Q: What does GFN1-xTB (tight binding) give for Ti3S5Se (R3) (remark: doubtful: it relaxed to a cell whose proportions differ from the given one's by over 8%)?
A: The volume per atom is 17.6 Å^3/atom.

Q: What does PBEsol give for RuNi3Cu4 (Cmm2)?
A: The distance from Ru to its farthest first-shell neighbor is 2.585 Å.

Task: estimate the PET-OMAD-S+D3(BJ) (machine-learned potential) result for Sr2CaBr6 (C2/m) (uniaxial strain ∥ [001]: +0.75%).
Answer: volume per atom 31.5 Å^3/atom

Task: estimate the MN15-L result for Hf2Sn (I4/mmm) (+3% biaxial strain in the (001) plane, other dimensions held) (remark: doubtful: the average over energy may be far from the value at the Fermi level itself, and can even change the other way).
Answer: DOS within ~0.2 eV of EF 0.473 states/eV per atom

Q: What does evGW0@r²SCAN give for BaSr3O8 (Pmm2) (+2.25% shear strain between [001] and [100])?
A: The strong-absorption onset (α = 10 μm⁻¹) is 7.213 eV, the reflectivity at 589 nm is 5.261 %, the n at 589 nm is 1.595, the k (589 nm) is 0.000, the n at 193 nm is 1.792 and the k (193 nm) is 0.124.

Q: What does TPSS give for BaSbAs (P2_1/m) (uniaxial strain ∥ [001]: +1%) (remark: doubtful)?
A: The DOS within ~0.2 eV of EF is 0.318 states/eV per atom.

Task: estimate the r2SCAN result for Zr4NiPt3Ge4 (Pm) (+3% uniaxial strain along [010]).
Answer: distance from Pt to its farthest first-shell neighbor 3.160 Å and ⟨ε⊥⟩ -0.902 %

Task: estimate the r²SCAN+rVV10 result for GeW4Se10 (P-3m1) (lattice fixed to that of HfW4Se10).
Answer: average nearest-neighbor distance 2.549 Å and mean distance between the germanium site and the 6 closest atoms 2.505 Å